{"compound": "monoclinic Ge8Ni5Pd2Pt", "space_group": "Pm, no. 6", "system": "Li atom occupying a Pd lattice site (next to 6 Ge, 2 Ni and 2 Pt), 1/4 substitution", "method": "r2SCAN+SOC", "remark": "doubtful: it includes the strain energy of another functional's geometry", "substitution energy [eV]": 0.49}